DFT-HSE06 run on CdPo [F-43m], (110) surface, 11.8 Å film (remark: doubtful: it includes the strain energy of another functional's geometry) finished: surface energy γ = 0.17 J m⁻²
vdW-DF2 run on NiCuAl2 [Fm-3m], (110) surface, 4.1 Å film finished: vacuum work function = 4.83 eV
DFT-PBEsol run on NH4At [P-43m], (110) surface, 12.3 Å film finished: surface energy γ = 0.15 J m⁻²
DFT-r2SCAN run on RuCo2CuAl4 [I4/mmm], (100) surface, 7.9 Å film finished: computed E_gap = 0.00 eV
DFT-PBEsol run on TiCo3 [P6_3/mmc] finished: lattice constant a = 5.029 angstrom, c = 8.205 angstrom, density ρ = 8.303 g/cc, average nearest-neighbor distance = 2.479 angstrom, smallest interatomic separation = 2.436 angstrom
r2SCAN+SOC run on Y8SbAs3Te4 [R-3m], neutral Te vacancy (site 1 of 2), 32-atom cell finished: average DOS within approximately ±0.4 eV of the Fermi level = 0.394 states/eV per atom
mTASK run on PtPd9Au2 [P4/mmm] finished: average DOS within approximately ±0.4 eV of the Fermi level = 1.367 states/eV per atom
DFT-r2SCAN run on Ru5Rh [R32], (10-10) surface, 5.4 Å film finished: average nearest-neighbor distance = 2.514 angstrom, z_max − z_min of the slab's atomic positions = 3.948 angstrom, smallest interatomic separation = 2.466 angstrom
vdW-DF-cx run on MoIr4Rh2Ga [P4/mmm] (remark: doubtful: it includes the strain energy of another functional's geometry) finished: mixing enthalpy with respect to P4/mmm MoRh6Ga and P4/mmm MoIr6Ga = -14.30 meV atom⁻¹
r2SCAN+D3(BJ)-ATM run on La3NTe3 [C2/m], P substituting for Te (next to 5 La and 1 Te), 16.7% P finished: computed HOMO-LUMO energy gap ΔEHL = 0.588 eV
GFN1-xTB (tight binding) run on Ge2Si9C [Cm], Ga_{Si} (site 3 of 5), 1 in 36 finished: computed HOMO-LUMO energy gap ΔEHL = 0.000 eV
MVS run on NaSnF2Br [P2_1/m] finished: computed direct band gap = 3.803 eV
r2SCAN+rVV10 run on Ta2RuFe3 [P6_3/mmc], neutral V_{Fe}, 36-atom cell, from the pure elements (remark: doubtful: it includes the strain energy of another functional's geometry) finished: formation energy = 2.10 eV
DFT-PBEsol run on MnFe5Al6 [Cmmm], (010) surface, 18.2 Å film finished: average DOS within approximately ±0.2 eV of the Fermi level = 0.965 states/eV per atom, spin polarization around the Fermi energy = -52.53 %, maximum spin magnetic moment on a single atom = 2.422 Bohr magnetons
DFT-r2SCAN run on HfVMo14 [Cmmm], neutral Vac_{Mo} (site 2 of 6), 32-atom cell finished: average DOS within approximately ±0.4 eV of the Fermi level = 0.642 states/eV per atom
optB86b-vdW run on Li2PbGeSe4 [I-42m] finished: orientationally averaged effective hole mass (harmonic average) = 0.545 m_e
DFT-HSE06 run on α-Cu3V2O8 [P-1], (001) surface, 6.1 Å film finished: electron affinity = 5.14 eV
DFT-r2SCAN run on Pt4Ni5 [I4/mmm], (100) surface, 7.8 Å film finished: surface energy γ = 2.23 J m⁻²
DFT-r2SCAN run on Hf6NbC4N3 [Cm], neutral N_{C} (site 1 of 4), 42-atom cell finished: average DOS within approximately ±0.4 eV of the Fermi level = 0.206 states/eV per atom
r2SCAN+SOC run on Sr2Au4ZnGe3 [P-4m2] finished: average DOS within approximately ±0.4 eV of the Fermi level = 0.386 states/eV per atom
HISS run on Ba2CaF6 [Immm] finished: computed E_gap = 9.70 eV
HISS run on CrRu3 [Imm2] finished: computed E_gap = 0.00 eV
DFT-HSE06 run on Au8In [C2/m], (100) surface, 12.9 Å film (remark: doubtful) finished: average DOS within approximately ±0.2 eV of the Fermi level = 0.263 states/eV per atom
DFT-PBEsol run on AgGa2AsS2 [F222] finished: bulk elastic modulus = 70 GPa